DFT results

Within HSE06, Nb on Hf's site next to interstitial H in monoclinic HfO2 [P21/c] (net spin 1 μB at charge +1 and 0 μB at charge 0, in a metastable form at charge +1) (remark: a lower electronic state was found; one vibration describes it poorly; such values missed their lab check) is found to have a Huang-Rhys parameter for charge state +1, from the relaxed geometry of charge state 0 of 32, an effective mode energy in charge state +1, one-dimensional +1/0 configuration coordinate of 89 meV, a Huang-Rhys parameter for charge state 0, from the relaxed geometry of charge state +1 of 30 and an effective mode energy in charge state 0, one-dimensional +1/0 configuration coordinate of 78 meV.